DFT results

polar orthorhombic (Pca21) ZrO2 with La on 12.5% of the cation sites and compensating vacancies on 3.12% of the O sites, clamped to the polar phase's (001) plane at 0% biaxial strain, in its own lowest orientation, one quasi-random Zr28La4O62 cell
functional: HSE06 on r2SCAN+rVV10 geometries
remark: not checked against measurements; the polar phase is strongly distorted; the best-oriented polar phase is strongly distorted
energy relative to the polar Pca21 film: 0.0 meV per formula unit

Mo(110)/a-Al2O3/Mo(110) (+6.2 O/nm²), Mo atom (bonded to 1 H at 1.85 Å and 10 Mo at 2.62 to 3.16 Å; bonded to the added H; 2.0 Å into the electrode from the electrode's outer plane) at interstitial H (3.3 Å into the electrode from the electrode's outer plane) in a stack
functional: PBEsol ΔSCF on r2SCAN geometries
remark: atoms' shifts narrowly missed their lab check; one small model of the interface; the stack has a lower, rebuilt form
core-level Mo 3d binding-energy shift (relative to the same atom without the defect): -0.06 eV
initial-state part of the Mo 3d shift (relative to the same atom without the defect): -0.04 eV
final-state (screening) part of the Mo 3d shift (relative to the same atom without the defect): -0.02 eV

hydroxylated monoclinic HfO2(-111), with 2.3 terminal OH, 2.3 bridging OH and 2.3 H2O per nm², reaction O-H* + Zr(NMe2)4 → O-Zr(NMe2)3* + HNMe2 (first ligand exchange), 1.31 nm² cell
functional: rev-vdW-DF2//r2SCAN+rVV10
remark: not checked against measurements; includes a rearrangement after desorption; other bonds change too
desorption energy of the gaseous product: -0.15 eV

Ta2O5 in non-crystalline form, reaction Ta-O + H2S → Ta-SH + H-O of one molecule with one Ta-O bond, at one 1.84 Å bond picked for a low transition state, with the attacked Ta bonded to 6 O, and the leaving O to 2 Ta at an angle of 141° to the bond, with the molecule beside it, before it reacts
functional: r2SCAN+rVV10
remark: a learned potential made the glass; other bonds change too
Bader charge of the attacked Ta: 2.98 e
Bader charge of the leaving O: -1.15 e
Bader charge of the molecule's S: 0.04 e
Bader charge of the transferred H: 0.01 e